Calculated properties

Task: estimate the DFT-PBE result for Fe2CoNiB4 (space group Pm, monoclinic) ((2,2) superlattice).
Answer: net magnetic moment 0.17 μB/atom

Task: estimate the PET-OMat-S (machine-learned potential) result for SrCaCo2O4 (space group P4/mmm, tetragonal) ((1,1) superlattice).
Answer: volume 13.1 Å³/atom

Task: estimate the rev-vdW-DF2 result for an isolated sheet of MoTe2 (molybdenum(IV) telluride) (bilayer, one layer rotated by 180°, Te directly above Te).
Answer: lattice constant a 3.530 Å, mean distance to the nearest neighbour 2.729 Å, height between the outermost atoms 11.42 Å and spacing of the two layers' centres 7.787 Å

Q: What does GW (G₀W₀@LDA) give for NaBiTe2 (space group P3m1, trigonal)?
A: The calculated band gap is 1.32 eV.

Q: What does DFT-PBE give for rock-salt zirconium(III) nitride?
A: The density is 7.198 g/cm³, the lattice constant a is 4.596 Å and the mean distance from Zr to its 6 nearest neighbours is 2.298 Å.
Measurements on ZrN (Fm-3m) find a density of 7.18 g/cm³ and a = 4.578 Å (fcc).

Q: What does MACE-MPA-0 (machine-learned potential) give for Mn2Cd2AsPI2 (space group P3m1) (2 + 2 superlattice)?
A: The formation energy is -0.12 eV/atom.

Task: estimate the PET-OMAD-S (machine-learned potential) result for Au3CuSn2Sb2 (space group P2) (2 + 2 superlattice).
Answer: shear modulus (Hill average) 23.19 GPa, Young's modulus (Hill average) 64.04 GPa, Poisson's ratio (Hill average) 0.381, longitudinal speed of sound in a polycrystal 3.336 km/s, transverse speed of sound in a polycrystal 1.464 km/s and elastic Debye temperature 176.2 K

Q: What does DFT-PBE give for CsSnBrICl (space group P4/mmm, tetragonal) ((1,1) superlattice)?
A: The calculated band gap is 0.00 eV.

Task: estimate the SCAN result for an isolated sheet of Tl2O (dithallium oxide) (bilayer, one layer rotated by 180°, Tl directly above Tl).
Answer: ionization energy 4.86 eV

Q: What does DFT-PBE give for TaV (space group Cmme, orthorhombic) ((2,2) superlattice)?
A: The mean distance from Ta to its 8 nearest neighbours is 2.811 Å.

Task: estimate the DFT (LDA) result for CuGaO2 (space group P3m1) (remark: doubtful).
Answer: density of states within about 0.4 eV of the Fermi level 0.339 states/eV per atom

Task: estimate the DFT-PBEsol result for ScInAlN3 (space group I4mm, tetragonal).
Answer: volume 10.9 Å³/atom